Q: What does r2SCAN give for the H interstitial in corundum-type gallium(III) oxide?
A: The H–O nearest-neighbour bond length for charge +1 is 1.01 angstrom.

Task: estimate the DD-RSH-CAM result for interstitial H in HfZrO4 (P21) (an ordered alloy).
Answer: H–O nearest-neighbour bond length for charge +1 0.96 angstrom and H–Zr nearest-neighbour bond length for charge -1 1.98 angstrom